DFT results

DFT-r2SCAN gives the Al3PAs2 (10-10) surface [P6_3mc, #186] (3.4 Å slab) a CBM depth below vacuum of 3.0 eV.
HSE06@PBE predicts that the MgZnO2 (0 1 0) surface [Pmc2_1, #26] (5.6 Å slab) has a CBM depth below vacuum of 3.0 eV.
DFT-r2SCAN predicts that the (110) surface of In4PAs3 [Pmn21] (8.3 Å film) has a CBM depth below vacuum of 4.1 eV.
DFT-r2SCAN predicts that the ScPdP (0 1 0) surface [Pnma, #62] (7.6 Å slab) has a CBM depth below vacuum of 3.8 eV.
DFT (LDA) predicts that the (010) surface of Hg3S2Se [Cmc21] (10.9 Å film) has a CBM depth below vacuum of 5.1 eV.
r2SCAN+rVV10 predicts that the (11-20) surface of Cd2ZnSe3 [P3m1] (6.3 Å film) has a CBM depth below vacuum of 3.9 eV.
DFT-r2SCAN gives the (010) surface of GaAlPSb [Cm] (8.2 Å film) a CBM depth below vacuum of 3.7 eV.
DFT-HSE06 gives the CaAlSiH (11-20) surface [P3m1, #156] (6.2 Å slab) a CBM depth below vacuum of 3.6 eV.
DFT-r2SCAN gives the Pb4CdS5 (1 0 0) surface [I4/m, #87] (9.2 Å slab) a CBM depth below vacuum of 3.3 eV.
MS0 predicts that the GaBNP (11-20) surface [P3m1, #156] (9.5 Å slab) has a CBM depth below vacuum of 3.7 eV.
rVV10 predicts that a sheet of InSe3 [P1] (2 layers) (remark: doubtful) has a CBM depth below vacuum of 4.5 eV.
HSE12s predicts that the (010) surface of Al2O3 [P21/c] (12.0 Å film) has a CBM depth below vacuum of 3.4 eV. In experiments on Al2O3 (phase not stated), the electron affinity is 1.92 eV.
HSEsol predicts that the Tl2HgBr4 (0 0 1) surface [C2/m, #12] (7.7 Å slab) has a CBM depth below vacuum of 3.0 eV.
BEEF-vdW gives the Ga4N3P (11-20) surface [R3m, #160] (5.0 Å slab) a CBM depth below vacuum of 4.6 eV.
r2SCAN+D3(BJ)-ATM predicts that the RbCaCO3F (11-20) surface [P-6m2, #187] (12.8 Å slab) has a CBM depth below vacuum of 1.2 eV.
HISS gives the TlIO4 (1 0 0) surface [I4_1/a, #88] (8.8 Å slab) a CBM depth below vacuum of 4.2 eV.
DFT-PBEsol predicts that the YbCeSe3 (1 1 0) surface [Cmcm, #63] (7.6 Å slab) has a CBM depth below vacuum of 4.6 eV.
DFT-r2SCAN gives a 2D sheet of PdSnSe4 [C2/m, #12] (2 ML) a CBM depth below vacuum of 5.1 eV.
DFT-HSE06 predicts that the (010) surface of Rb2Li2PbO4 [C2/m] (3.4 Å film) has a CBM depth below vacuum of 1.7 eV.
DFT-r2SCAN gives the Rb2PdI6 (1 0 1) surface [I4/m, #87] (6.3 Å slab) a CBM depth below vacuum of 5.2 eV.
HISS+SOC gives the (100) surface of CsHO [Pnma] (6.6 Å film) a CBM depth below vacuum of 0.6 eV.
DFT-PBEsol gives the ScBiO4 (0 0 1) surface [P2/c, #13] (10.6 Å slab) a CBM depth below vacuum of 6.4 eV.
DFT-r2SCAN predicts that the Ag4SiSe4 (0 1 0) surface [Cm, #8] (13.2 Å slab) has a CBM depth below vacuum of 5.5 eV.
HSE12 predicts that a 2D sheet of SnWMoS6 (remark: doubtful: the k-mesh, or the interpolation on it, may be too coarse) has a CBM depth below vacuum of 5.2 eV.